Calculated properties

r²SCAN+rVV10 gives the reaction BH2* + H* → BH* + H2(g) (elimination from an adsorbed fragment; the group's H leaves with the other site's H) at two neighbouring atoms of a step's edge (Si-BH2 and Si-H) on otherwise hydrogen-covered silicon (001)-(2×1) surface with SB steps in the nonrebonded configuration (lateral cell area of 4.73 nm²) a H-H distance at the transition state (a bond that the reaction forms) of 0.81 Å, a B-H distance at the transition state (a bond that the reaction breaks) of 2.00 Å, a Si-H distance at the transition state (a bond that the reaction breaks) of 2.17 Å and a lower bound on the transition state's imaginary frequency of 401 cm-1.

r²SCAN+rVV10 gives B1-phase GaN with Mg occupying 6.25% and W occupying 2.08% of cation sites (fully relaxed, single Ga44Mg3WN48 SQS) an effective coordination number of N of 5.9 and a mean bond length of N of 2.107 Å.

HISS gives O-vacancy defect near the interface of an amorphous HfO2 film on amorphous SiO2 (model #2) (1.0 Å into the amorphous HfO2 from interface 1, total charge +2, reaction: H in the O vacancy + H on a nearby anion → the vacancy + H2) (remark: one path at one site in one model; not checked against measurements) a reverse barrier of 0.22 eV.

HSE06 gives an Au_Ga center in hexagonal GaN (charge -1, spin 1/2, about C3v symmetry, nucleus: N with 4 Ga at 1.96 Å, 3.2 Å from the atom with the most spin) an isotropic ¹⁴N hyperfine coupling a of 8.47 MHz, an axial ¹⁴N hyperfine coupling b (A∥ = a + 2b) of 0.76 MHz, a quadrupole coupling eQVzz/h of ¹⁴N of 0.11 MHz, a field-gradient asymmetry η of 0.00, a net spin on the atom (in its Voronoi cell) of 0.020 electrons and a net s spin on the atom (in its PAW sphere) of 0.003 electrons.

r²SCAN+rVV10//rev-vdW-DF2 gives the overall reaction WCl5(g) + (5/2) CH3OH(g) = W(s) + (5/2) HCHO(g) + 5 HCl(g) (remark: this method missed its lab check, putting depositions too far uphill) an electronic reaction energy of 4.09 eV, a reaction free energy with each gas at 1 bar (200 °C) of 0.94 eV, a reaction free energy with each gas at 1 bar (300 °C) of 0.43 eV and a reaction free energy with each gas at 1 bar (400 °C) of -0.09 eV.

HSE06 predicts that O vacancy in the vicinity of the a-SiO2/a-ZrO2 interface (distance to interface 2 = 1.4 Å, in a-SiO2, nearest neighbors 2 × Si, 1 × Zr) (remark: one site in one model) has a net spin moment (charge state +2) of 0.00 μB and a shortest distance across the vacancy, Si-Zr (charge state +2) of 3.48 Å.

rev-vdW-DF2 gives Rh(hfac)(CO)2 adsorbed on Rh(111) precovered with 15.9 Zn per nm² (1.57 nm² cell, hfac: hexafluoroacetylacetonate) a shortest bond from adsorbate Rh to surface Zn of 2.76 Å, a shortest bond from adsorbate O to surface Zn of 2.03 Å, a shortest bond from adsorbate C to surface Zn of 2.20 Å, a Rh-C bond length within the adsorbate of 1.86 Å, a longest C-O bond length within the adsorbate of 1.42 Å and a longest Rh-O bond length within the adsorbate of 2.09 Å.

binary-encounter-Bethe (BEB) theory on G0W0 levels//ωB97X-D3(BJ) predicts that gaseous Ga(SiMe3)Cl2 (name: dichloro(trimethylsilyl)gallium) (remark: not checked against measurements) has an electron energy at the peak of the ionization cross section of 69 eV.